Calculated properties

Task: estimate the DFT-r2SCAN result for a ruthenium atom occupying a boron lattice site in zinc-blende BP (F-43m) (net charge +1 e).
Answer: direction-independent on-site spring constant k of ruthenium 27.1 eV/Å²

Task: estimate the DFT-r2SCAN result for a ruthenium atom occupying an aluminum lattice site in alpha-Al2O3 (net charge -1 e).
Answer: on-site force constant of Ru along the softest direction 34.3 eV/Å², Ru self-force constant in the principal direction of intermediate stiffness 36.0 eV/Å² and on-site force constant of Ru along the stiffest direction 36.0 eV/Å²

Q: What does DFT-r2SCAN give for a ruthenium atom occupying an aluminum lattice site in 2H-AlN (net charge +1 e)?
A: The on-site force constant of Ru along the softest direction is 13.0 eV/Å², the Ru self-force constant in the principal direction of intermediate stiffness is 26.5 eV/Å² and the on-site force constant of Ru along the stiffest direction is 26.5 eV/Å².

Task: estimate the DFT-PBEsol result for Ru on Ga's site in wurtzite GaN (P63mc) (charge +1) (remark: from a small supercell, whose images affect the defect strongly).
Answer: on-site force constant of Ru along the softest direction 17.4 eV/Å², Ru self-force constant in the principal direction of intermediate stiffness 20.5 eV/Å² and on-site force constant of Ru along the stiffest direction 20.5 eV/Å²